Within AFQMC on cohesion (against r2SCAN+rVV10), alpha-SnS (Pnma) is found to have a correction by AFQMC to the cohesive energy of -0.02 eV per atom.
rhombohedral AgAsO₃ (R3̄, No. 148) was studied in AFQMC on cohesion (against r2SCAN), where its correction by AFQMC to the cohesive energy equals 0.04 eV per atom.
tetragonal Be₄SiO₃N₂ (I4̄m2, No. 119) was studied in AFQMC on cohesion (against r2SCAN), where its correction by AFQMC to the cohesive energy equals -0.09 eV per atom.
tetragonal BeHgTe₂ (P4₂/m, No. 84) was studied in AFQMC on cohesion (against r2SCAN+rVV10), where its correction by AFQMC to the cohesive energy equals -0.18 eV per atom.